rhombohedral Mg<sub>2</sub>Fe<sub>3</sub>P [R-3m]; DFT-HSE06 (remark: not the ground state; doubtful: it includes the strain energy of another functional's geometry); ΔE<sub>f</sub>: 0.0 eV atom⁻¹
orthorhombic ZrMoO<sub>4</sub> [Cmmm]; DFT (LDA) (remark: doubtful: it includes the strain energy of another functional's geometry); ΔE<sub>f</sub>: -2.8 eV atom⁻¹